ordered InAs0.5P0.5 [#8] was studied in r2SCANh, where its E_mix (ref. InP and InAs, both P63mc) equals 5.673 meV atom⁻¹.